DFT results

formula & system & method & remark & area-normalised count of contacts from film oxygen to electrode cobalt [per nm²] & minimum distance between O in the film and Co in the electrode [Å] & average O(film)–Co(electrode) bond length [Å] & area-normalised count of contacts from film titanium to electrode cobalt [per nm²] & minimum distance between Ti in the film and Co in the electrode [Å] & average Ti(film)–Co(electrode) bond length [Å] \\
\hline
short-circuited CoAl/PbTiO3/CoAl (001) heterostructure with Co-terminated CoAl and with PbTiO3 in the tetragonal P4mm phase & 16 cation planes thick, ending in TiO2 below and PbO above, CsCl-type CoAl strained to fit the film, abrupt single-domain model, polarized toward the top interface, at the interface that the polarization points away from & r2SCAN+rVV10 & not checked against measurements & 13.3 & 1.84 & 1.85 & 26.6 & 2.87 & 2.87 \\